Simulation summary

| Compound | System | Theory | Result |
|---|---|---|---|
| gaseous BH3(PH3) | name: trihydrido(phosphine)boron | ωB97X-D3(BJ) | Hirshfeld charge on the B atom -0.15 e; Hirshfeld charge on each lone H on the central B -0.07 e; Hirshfeld charge on the phosphine ligand 0.37 e |
| gaseous BMeI2 | name: diiodo(methyl)borane | ωB97X-D3(BJ) | Hirshfeld charge on the B atom 0.09 e; Hirshfeld charge on the methyl ligand -0.04 e; Hirshfeld charge on each I atom -0.03 e |
| gaseous B(tBu)Cl2⁻ | doublet, anion of: (tert-butyl)dichloroborane | ωB97X-D3(BJ) | Hirshfeld charge on the B atom -0.10 e; Hirshfeld charge on the tert-butyl ligand -0.37 e; Hirshfeld charge on each Cl atom -0.27 e; Hirshfeld spin population on the B atom 0.64; Hirshfeld spin population on the tert-butyl ligand 0.15; Hirshfeld spin population on each Cl atom 0.10 |
| gaseous BH2(OtBu) | name: (tert-butoxy)borane | ωB97X-D3(BJ) | Hirshfeld charge on the B atom 0.17 e; Hirshfeld charge on each lone H on the central B -0.07 e; Hirshfeld charge on the tert-butoxo ligand -0.03 e |
| gaseous BHCl | name: chlorohydridoboron | ωB97X-D3(BJ) | Hirshfeld charge on the B atom 0.08 e; Hirshfeld charge on the H atom -0.04 e; Hirshfeld charge on the Cl atom -0.04 e; Hirshfeld spin population on the B atom 0.78; Hirshfeld spin population on the H atom 0.08; Hirshfeld spin population on the Cl atom 0.14 |
| gaseous BMe2(NMe3) | name: dimethyl(trimethylamine)boron | ωB97X-D3(BJ) | Hirshfeld charge on the B atom -0.06 e; Hirshfeld charge on each methyl ligand -0.16 e; Hirshfeld charge on the trimethylamine ligand 0.38 e; Hirshfeld spin population on the B atom 0.63; Hirshfeld spin population on each methyl ligand 0.11; Hirshfeld spin population on the trimethylamine ligand 0.16 |
| gaseous B(SiH3)⁺ | doublet, cation of: (silyl)boron | ωB97X-D3(BJ) | Hirshfeld charge on the B atom 0.52 e; Hirshfeld charge on the silyl ligand 0.48 e; Hirshfeld spin population on the B atom 0.78; Hirshfeld spin population on the silyl ligand 0.22 |
| gaseous BFBr2⁺ | doublet, cation of: dibromofluoroborane | ωB97X-D3(BJ) | Hirshfeld charge on the B atom 0.32 e; Hirshfeld charge on the F atom -0.04 e; Hirshfeld charge on each Br atom 0.36 e; Hirshfeld spin population on the B atom 0.01; Hirshfeld spin population on the F atom 0.00; Hirshfeld spin population on each Br atom 0.49 |